niobium selenide NbSe<sub>2</sub>, atomically thin sheet, at the lattice parameters of MoSe<sub>2</sub>; SevenNet-l3i5 (machine-learned potential); lowest ω<sub>opt</sub>(Γ) (< 0 if imaginary): 124.8 cm^-1
Cu<sub>2</sub>SnGeO<sub>4</sub> [P-3m1]; MACE-MPA-0 (machine-learned potential); lowest ω<sub>opt</sub>(Γ) (< 0 if imaginary): -58.22 cm^-1